Simulation summary

## Hf2S3 (space group C2/m), (010) surface, 10.6 Å film
HSE03 results
electron work function: 3.88 eV

## (1 0 0)-oriented TaNb$_{8}$ surface (space group #139), 4.9 Å thick layer
r2SCAN meta-GGA results
mean nearest-neighbour distance: 2.739 Å
film thickness t from the outermost nuclear positions: 2.883 Å
minimum nearest-neighbour distance: 2.737 Å

## Pd3In2Sb (space group Cmcm), (100) surface, 12.2 Å film
DFT-LDA results
remark: doubtful: it includes the strain energy of another functional's geometry
surface energy: 1.21 J m⁻²

## LuIn$_{8}$As$_{9}$ (space group #160), far configuration
rev-vdW-DF2 results
remark: doubtful: it includes the strain energy of another functional's geometry
energy change ΔE on forming the pair from isolated defects: -0.002 eV

## (10-11)-oriented Co$_{2}$AuSn$_{4}$ surface (space group #166), 10.7 Å thick layer
SCAN+rVV10 results
density of states within about 0.2 eV of the Fermi energy: 0.704 states/eV per atom

## AgTl$_{2}$VCl$_{6}$, (10-10) thin film, thickness t ≈ 12 Å (ordered-cell indices), Br substitution at the outermost Cl sites
HSE06 hybrid DFT results
net magnetic moment μ: 0.20 Bohr magnetons per atom

## (11-20)-oriented Ti$_{2}$RhC surface (space group #166), 8.9 Å thick layer
DFT (PBEsol) results
electron work function: 3.66 eV

## MgHg$_{5}$SeTe$_{5}$ (space group #1)
r2SCAN meta-GGA results
unit-cell parameter a: 4.604 Å
lattice constant b: 9.187 Å
c-axis length: 10.20 Å